According to PET-OMAD-S (machine-learned potential), a neutral scandium monovacancy (V(Sc)) (next to 1 Ni, 6 Sc and 7 Zn) in Zn5NiSc6 [Cmmm, #65] (36-atom supercell, referenced to the pure elements) has a formation enthalpy of 2.16 eV.
At the HSE level, neutral nitrogen in an interstitial position (N(i)) in Ni2RuSc5 [I4/mcm, #140] (32-atom supercell, referenced to the pure elements) (remark: doubtful: it includes the strain energy of another functional's geometry) shows a formation enthalpy of -2.33 eV.
According to r²SCAN, a neutral Nb-on-Ru antisite (site 2 of 2) in Nb5Ru3 [P4/mmm] (32-atom cell, Ru-rich) has a formation enthalpy of -0.25 eV.
According to r2SCAN+rVV10, a neutral nickel monovacancy (V(Ni)) in σ-Ni2P2O7 (44-atom supercell, referenced to the pure elements) (remark: not the ground state; doubtful: it includes the strain energy of another functional's geometry) has a formation enthalpy of 4.91 eV.
According to GGA-PBEsol, a neutral germanium monovacancy (V(Ge)) in LuYGe2O7 [C2, #5] (33-atom supercell, referenced to the pure elements) has a formation enthalpy of 12.34 eV.
According to MACE-MPA-0 (machine-learned potential), a neutral silicon monovacancy (V(Si)) in Co4Fe3Si [I4/mmm, #139] (32-atom supercell, referenced to the pure elements) has a formation enthalpy of 3.01 eV.
At the PET-OMat-S (machine-learned potential) level, a neutral niobium monovacancy (V(Nb)) (next to 8 Nb) in MoNb3 [P4/mmm, #123] (32-atom simulation cell, Mo-rich chemical potentials) shows a formation enthalpy of 2.53 eV.
According to r²SCAN, neutral tin on the aluminum site (Sn(Al)) in Sn2Al2Ba [I4/mmm, #139] (25-atom supercell, referenced to the pure elements) (remark: doubtful: it includes the strain energy of another functional's geometry) has a formation enthalpy of 0.55 eV.
At the rSCAN level, neutral oxygen in an interstitial position (O(i)) in Be4NaAs3 [R-3m, #166] (32-atom supercell, referenced to the pure elements) (remark: doubtful: it includes the strain energy of another functional's geometry) shows a formation enthalpy of -2.31 eV.
At the HSE level, a neutral nickel monovacancy (V(Ni)) in Al2Cu2NiRhHf2 [P-4m2, #115] (32-atom supercell, referenced to the pure elements) (remark: doubtful: it includes the strain energy of another functional's geometry) shows a formation enthalpy of 1.85 eV.
At the MACE-MPA-0 (machine-learned potential) level, neutral interstitial nitrogen (N(i)) in TaHfCa2N4 [P2/m, #10] (32-atom supercell, referenced to the pure elements) shows a formation enthalpy of 2.57 eV.
According to GAM, neutral nickel on the platinum site (Ni(Pt)) in Ni3Pt [Cmmm, #65] (32-atom simulation cell, Ni-rich chemical potentials) (remark: doubtful: it includes the strain energy of another functional's geometry) has a formation enthalpy of -0.03 eV.
According to PET-OMat-S (machine-learned potential), neutral cadmium on the tellurium site (Cd(Te)) (site 1 of 2) in Cd6SSe2Te3 [P-4m2, #115] (24-atom supercell, referenced to the pure elements) has a formation enthalpy of 2.60 eV.
At the r²SCAN level, neutral antimony on the hafnium site (Sb(Hf)) (3-fold site) in Hf3C2Sb [P63/mmc, #194] (48-atom supercell, referenced to the pure elements) shows a formation enthalpy of 5.09 eV.
At the r2SCAN+rVV10 level, a neutral tin monovacancy (V(Sn)) in SnCo2Mn [P4/mmm, #123] (32-atom supercell, referenced to the pure elements) shows a formation enthalpy of 3.03 eV.
According to mBEEF, a neutral palladium monovacancy (V(Pd)) in Pd6LuNaO8 [Pm-3, #200] (32-atom supercell, referenced to the pure elements) (remark: doubtful: it includes the strain energy of another functional's geometry) has a formation enthalpy of 1.02 eV.
According to r²SCAN, neutral selenium on the tellurium site (Se(Te)) (site 1 of 2) in Fr3TeSe [P3, #143] (30-atom supercell, referenced to the pure elements) has a formation enthalpy of 0.01 eV.
According to r²SCAN, a neutral fluorine monovacancy (V(F)) (next to 1 Ag, 1 Bi and 1 Sr) in BiAg2SrF8 [P-1, #2] (36-atom supercell, referenced to the pure elements) has a formation enthalpy of 1.90 eV.
At the DFT-LDA level, neutral zirconium on the iridium site (Zr(Ir)) in Ir2ZrCa [P4/mmm, #123] (32-atom supercell, referenced to the pure elements) (remark: doubtful: it includes the strain energy of another functional's geometry) shows a formation enthalpy of 2.04 eV.
According to r²SCAN, a neutral selenium monovacancy (V(Se)) (next to 4 In and 2 Sn) in Sn3InSe4 [P4/mmm, #123] (32-atom supercell, referenced to the pure elements) has a formation enthalpy of 1.60 eV.
At the r²SCAN level, a neutral palladium monovacancy (V(Pd)) (site 1 of 4) in SnPd8Pt2 [P-1, #2] (33-atom supercell, referenced to the pure elements) shows a formation enthalpy of 1.11 eV.
At the SevenNet-0 (machine-learned potential) level, a neutral gold monovacancy (V(Au)) in AuPdPt2Mg4 [R-3m, #166] (32-atom supercell, referenced to the pure elements) shows a formation enthalpy of 0.76 eV.
According to DFT-LDA, a neutral tellurium monovacancy (V(Te)) (site 4 of 7) in Zn8STe7 [R3m, #160] (48-atom supercell, referenced to the pure elements) (remark: doubtful: it includes the strain energy of another functional's geometry) has a formation enthalpy of 3.91 eV.
According to PET-OMat-S (machine-learned potential), a neutral hafnium monovacancy (v(Hf)) in V4ZrHf [F-43m, #216] (24-atom supercell, referenced to the pure elements) has a formation enthalpy of 3.22 eV.
At the vdW-DF-cx level, neutral oxygen in an interstitial position (O(i)) in Cu4W [Pm, #6] (30-atom simulation cell, Cu-rich chemical potentials) (remark: doubtful: it includes the strain energy of another functional's geometry) shows a formation enthalpy of -2.40 eV.
According to MACE-MPA-0 (machine-learned potential), a neutral B vacancy in GaAl2BAs4 [Pmm2] (64-atom cell, from the pure elements) has a formation enthalpy of 0.40 eV.
According to r2SCAN+SOC, a neutral zinc monovacancy (V(Zn)) (site 4 of 4) in Zn8MoTa3 [P3m1, #156] (36-atom supercell, referenced to the pure elements) (remark: doubtful: it includes the strain energy of another functional's geometry) has a formation enthalpy of 1.95 eV.
According to N12, neutral hydrogen in an interstitial position (H(i)) in Ga2InAs2Sb [Cm, #8] (36-atom supercell, referenced to the pure elements) (remark: doubtful: it includes the strain energy of another functional's geometry) has a formation enthalpy of 1.66 eV.
According to SevenNet-0 (machine-learned potential), neutral cobalt on the copper site (Co(Cu)) in CuAgCo2 [Cm, #8] (36-atom supercell, referenced to the pure elements) has a formation enthalpy of 0.35 eV.
At the GGA-PBEsol level, a neutral gold monovacancy (V(Au)) (next to 4 In and 4 Sn) in Sn2In4Au3 [I-4m2, #119] (45-atom supercell, referenced to the pure elements) (remark: doubtful) shows a formation enthalpy of 0.99 eV.
At the GGA-PBEsol level, a neutral zirconium monovacancy (V(Zr)) (site 1 of 7) in Zr7C3N4 [Cm, #8] (42-atom supercell, referenced to the pure elements) shows a formation enthalpy of 6.59 eV.
According to rMS-RPBEl, a neutral magnesium monovacancy (V(Mg)) (site 5 of 5) in Sn3InMg12 [P4/mmm, #123] (32-atom supercell, referenced to the pure elements) (remark: doubtful: it includes the strain energy of another functional's geometry) has a formation enthalpy of 0.61 eV.